A C atom (bonded to 3 H and C; one of 3 alike) of intact adsorbed (3-aminopropyl)triethoxysilane on Ru(0001) with a quarter monolayer of atomic oxygen adsorbed at hcp hollows in a (2×2) arrangement (coverage 0.57 × 10¹⁴ cm⁻²) was studied in PBEsol ΔSCF on r²SCAN+rVV10 geometries (remark: not checked against measurements; the hole is probably overscreened in this small cell; a charge-transfer final state, so the main line may lie higher), where its core-level C 1s binding-energy shift (relative to C bonded to 3 H and C in gaseous APTES, after adding the adsorbate-free surface's work function) equals 0.92 eV.